With HSE06-D3(BJ)//r²SCAN+rVV10, we obtain for the etch step (*N)3Si(OH) + H2O(g) + H2O(g) → (*N)2Si(OH)2 + *NH + H2O(g) (H2O breaking the Si-N back bond, with a second H2O as the proton's relay) on amorphous Si3N4 slab bearing 4.3 NH2 and 4.3 NH per square nanometer of surface (reacting Si: initial d(Si-O) = 1.65 Å, d(Si-N) = 1.74, 1.75, 1.77 Å, 1.75 Å bond broken, 1.16 nm² supercell) (remark: its edge-sharing tetrahedra may be unusually reactive; one patch of a glass that a learned potential made; one site of one small amorphous model; the surface is metastable, as it has a lower form) a theoretical thin-slab band gap including surface states after the reaction step and removal of any gaseous product of 4.51 eV, an E_HOMO − E_vac of the slab (after the step, any gaseous product desorbed) of -5.40 eV and a bottom of the slab's unoccupied states relative to vacuum at the end of the step, with any evolved gas removed of -0.89 eV.

Calculations on the etch step (*Ge)(*GeH)2Ge(OH) + H2O(g) + NH3(g) → (*GeH)2Ge(OH)2 + *GeH + NH3(g) (H2O breaking the Ge-Ge back bond, with NH3 as the proton's relay) on H-terminated Ge(110) (one H per surface Ge atom) (periodic slab with a lateral area of 1.36 nm²) with HSE06-D3(BJ)//r²SCAN+rVV10 (remark: its k-points omit Γ, so the gap may be too wide; the saddle covers only a later part of the step) yield a theoretical band gap of the thin slab at the transition state, including surface states of 2.31 eV.

With HSE06-D3(BJ)//r²SCAN+rVV10, we obtain for the reaction O-H* + BCl3 + MeNH2 → O-BCl2* + MeNH2·HCl (first ligand exchange) on α-cristobalite SiO2(101) with 4.9 single silanols per nm² (1.63 nm² cell) (remark: the saddle covers only a later part of the step) a theoretical thin-slab band gap including surface states at the transition state of 6.28 eV.

Calculations on the etch step (*Si)2(*SiH)SiH + H(g) → (*Si)(*SiH)SiH2 + *Si• (H• breaking the Si-Si back bond; biaxially strained by -2%) on dimerized Si(100)-(2×1) with one terminal Si-H bond per dimer atom (periodic slab with a lateral area of 1.14 nm²) with r²SCAN+rVV10 (remark: its k-points omit Γ, so the gap may be too wide) yield a theoretical pre-reaction bandgap of the thin slab with surface states of 1.65 eV and a theoretical E_gap (thin slab, incl. surface states, products adsorbed) of 0.76 eV.